Computed values

## Si(001)–SiO₂ interface model 2, O atom (bonded to 1 H at 0.96 Å and 1 Si at 1.61 Å with an angle of 124°; 3.3 Å into the amorphous SiO2 from the interface) in a stack
HSE06 results
remark: one small model of the interface
IAO partial charge on O in the ground state: -0.86 e

## Si(110)/SiO₂/HfO₂ stack, O atom (bonded to 2 Si at 1.59 Å with an angle of 146°; 1.9 Å into the amorphous SiO2 from the SiO2/HfO2 interface nearest the channel's upper face) in a stack
HSE06 results
remark: one small model of the interface
IAO partial charge on O in the ground state: -0.92 e

## interface model of monoclinic HfO₂(001) on a-SiO₂, O atom (bonded to 3 Hf at 2.06 to 2.16 Å; 3.5 Å from the defect's centre; 3.1 Å into the monoclinic HfO2 from the interface) at an O vacancy with added 2 H (charge +2; 0.9 Å into the monoclinic HfO2 from the interface) in a stack
HSE06 results
remark: one small model of the interface
IAO partial charge on O in the ground state: -0.76 e

## a-SiO₂ on a-InGaZnO₄ (model 2), O atom (bonded to 1 Si at 1.61 Å, 1 Zn at 1.96 Å and 1 In at 2.31 Å; 0.1 Å into the amorphous SiO2 from the interface) in a stack
HSE06 results
remark: one small model of the interface
IAO partial charge on O in the ground state: -1.03 e